Sr2FeTeO6 in P-1, triclinic; r²SCAN+U; 44 component of the elastic stiffness tensor in Voigt notation: 58.7 GPa; 55 component of the elastic stiffness tensor in Voigt notation: 30.2 GPa; 66 component of the elastic stiffness tensor in Voigt notation: 21.6 GPa; 14 component of the elastic stiffness tensor in Voigt notation: 5.1 GPa; 15 component of the elastic stiffness tensor in Voigt notation: 1.6 GPa; 16 component of the elastic stiffness tensor in Voigt notation: -3.0 GPa
Nb10Si7 in P-31m, trigonal; r2SCAN; 11 component of the elastic stiffness tensor in Voigt notation: 376 GPa; 12 component of the elastic stiffness tensor in Voigt notation: 120 GPa; 13 component of the elastic stiffness tensor in Voigt notation: 106 GPa; 33 component of the elastic stiffness tensor in Voigt notation: 363 GPa; 44 component of the elastic stiffness tensor in Voigt notation: 96.7 GPa; 15 component of the elastic stiffness tensor in Voigt notation: 14.6 GPa
HfCuB in Cmcm; r2SCAN; 44 component of the elastic stiffness tensor in Voigt notation: 78.8 GPa; 55 component of the elastic stiffness tensor in Voigt notation: 197 GPa; 66 component of the elastic stiffness tensor in Voigt notation: 117 GPa
Mn3Cr2Sn(PO4)6 in P1, triclinic; r²SCAN+U; 45 component of the elastic stiffness tensor in Voigt notation: 0.8 GPa; 46 component of the elastic stiffness tensor in Voigt notation: 14.9 GPa; 56 component of the elastic stiffness tensor in Voigt notation: 5.4 GPa
SrCaMnTiO6 in P4mm; r²SCAN+U; 11 component of the elastic stiffness tensor in Voigt notation: 357 GPa; 12 component of the elastic stiffness tensor in Voigt notation: 111 GPa; 13 component of the elastic stiffness tensor in Voigt notation: 102 GPa; 33 component of the elastic stiffness tensor in Voigt notation: 312 GPa; 44 component of the elastic stiffness tensor in Voigt notation: 112 GPa; 66 component of the elastic stiffness tensor in Voigt notation: 121 GPa
C3H2AgN3O2 in P2_1/c, monoclinic; r²SCAN+rVV10; 44 component of the elastic stiffness tensor in Voigt notation: 3.9 GPa; 55 component of the elastic stiffness tensor in Voigt notation: 4.2 GPa; 66 component of the elastic stiffness tensor in Voigt notation: 11.9 GPa; 15 component of the elastic stiffness tensor in Voigt notation: 12.1 GPa; 25 component of the elastic stiffness tensor in Voigt notation: 2.6 GPa; 35 component of the elastic stiffness tensor in Voigt notation: -1.5 GPa
C12H10CoN4O6V2 in P-1, triclinic; r²SCAN+rVV10; 24 component of the elastic stiffness tensor in Voigt notation: -6.5 GPa; 25 component of the elastic stiffness tensor in Voigt notation: 2.3 GPa; 26 component of the elastic stiffness tensor in Voigt notation: 2.2 GPa; 34 component of the elastic stiffness tensor in Voigt notation: -22.2 GPa; 35 component of the elastic stiffness tensor in Voigt notation: 35.5 GPa; 36 component of the elastic stiffness tensor in Voigt notation: -8.5 GPa
CsGdMo2O8 in P2/c; r2SCAN; 46 component of the elastic stiffness tensor in Voigt notation: 3.5 GPa
Ba6Sn7S20 in C2/c, monoclinic; r²SCAN+rVV10; 46 component of the elastic stiffness tensor in Voigt notation: 1.4 GPa
La2MgIr4As3 in P-4m2, tetragonal; r2SCAN; 11 component of the elastic stiffness tensor in Voigt notation: 227 GPa; 12 component of the elastic stiffness tensor in Voigt notation: 108 GPa; 13 component of the elastic stiffness tensor in Voigt notation: 123 GPa; 33 component of the elastic stiffness tensor in Voigt notation: 181 GPa; 44 component of the elastic stiffness tensor in Voigt notation: 64.8 GPa; 66 component of the elastic stiffness tensor in Voigt notation: 78.0 GPa
NiPS4 in C2/m, monoclinic; r²SCAN+rVV10; 11 component of the elastic stiffness tensor in Voigt notation: 38.7 GPa; 12 component of the elastic stiffness tensor in Voigt notation: 19.3 GPa; 13 component of the elastic stiffness tensor in Voigt notation: 40.0 GPa; 22 component of the elastic stiffness tensor in Voigt notation: 185 GPa; 23 component of the elastic stiffness tensor in Voigt notation: 45.7 GPa; 33 component of the elastic stiffness tensor in Voigt notation: 146 GPa
Pb2SiO4 in P-1, triclinic; r2SCAN; 24 component of the elastic stiffness tensor in Voigt notation: 2.9 GPa; 25 component of the elastic stiffness tensor in Voigt notation: -3.0 GPa; 26 component of the elastic stiffness tensor in Voigt notation: -1.5 GPa; 34 component of the elastic stiffness tensor in Voigt notation: -5.0 GPa; 35 component of the elastic stiffness tensor in Voigt notation: -10.7 GPa; 36 component of the elastic stiffness tensor in Voigt notation: -8.6 GPa